First-principles data

r2SCAN on r2SCAN+rVV10 geometries predicts that an F atom (in C2HF3O2; bonded to C; one of 3 alike) of reacted CF3COOH (inserted into a surface Si-Si bond) on H/Si(100)-(2×1) (1 ML, one H per dimer atom) (coverage 0.85 per nm²) (remark: other products may be lower) has a ground-state q_Bader(F) of -0.66 e, a Bader atomic charge q(F) in the core-hole final state, hole charge counted of 0.07 e, a Bader electrons gained by the adsorbate upon core-hole creation (overestimates the charge transfer) of 0.20 and an initial-state ΔBE(F 1s) range across like atoms (max − min) of 0.06 eV.

r2SCAN on r2SCAN+rVV10 geometries predicts that an F atom (in F3Sn; bonded to Sn; accepting an H bond from O; one of 3 alike) of reacted SnF4 (split into F3HOSn (with OH from the slab, on O) and F (on Al)) on hydroxylated α-Al2O3(0001) surface with 15.3 bridging OH groups per nm² (coverage 0.73 per nm²) (remark: other products may be lower) has a ground-state q_Bader(F) of -0.72 e, a Bader atomic charge q(F) in the core-hole final state, hole charge counted of 0.03 e, a Bader electrons gained by the adsorbate upon core-hole creation (overestimates the charge transfer) of 0.24 and an initial-state ΔBE(F 1s) range across like atoms (max − min) of 0.14 eV.

r2SCAN on r2SCAN+rVV10 geometries gives an F atom (bonded to C; one of 3 alike) of intact adsorbed CF3COOH on dried amorphous SiO2, with strained, exposed Si and 1.4 free OH per nm² (coverage 0.69 per nm²) (remark: one small patch, and a learned potential made the glass; the surface is metastable, as it has a lower form; at best metastable, as a reacted form is lower) a ground-state q_Bader(F) of -0.65 e, a Bader atomic charge q(F) in the core-hole final state, hole charge counted of 0.08 e, a Bader electrons gained by the adsorbate upon core-hole creation (overestimates the charge transfer) of 0.10 and an initial-state ΔBE(F 1s) range across like atoms (max − min) of 0.13 eV.

r2SCAN meta-GGA gives a F interstitial defect in TiSi2 (Fddd, no. 70) (most stable site without zero-point energy, F next to 1 Si and 2 Ti, host Si displaced off the lattice sites) a q_Bader(F) of -0.94 e and a QTAIM atomic basin volume of F of 8.8 Å3.